First-principles data

[DFT-HSE06] TiTe₄ [#124], (110)-oriented surface, 9.1 Å film: calculated band gap = 0.50 eV
[BEEF-vdW] AuSb [#225], (110)-oriented surface, 8.0 Å film: calculated band gap = 0.00 eV
[DFT-HSE06] Ga3N2P [P3m1], (11-20) surface, 6.8 Å film: calculated band gap = 1.78 eV
[HISS] AlCoRhRu [#156], (112̄0)-oriented surface, 6.8 Å film: calculated band gap = 0.00 eV
[DFT-HSE06] ordered Ba₀.₅Sr₁.₅Cu [#12], (110)-oriented surface, 8.3 Å film: calculated band gap = 0.00 eV
[HSE03] HgN2 [C2/m], (010) surface, 8.7 Å film: calculated band gap = 1.92 eV
[LAK] Hf5TiZr2O2 [I4/mmm]: calculated band gap = 0.00 eV
[DFT-HSE06] CdBaAsF [#129], (100)-oriented surface, 13.1 Å film: calculated band gap = 1.67 eV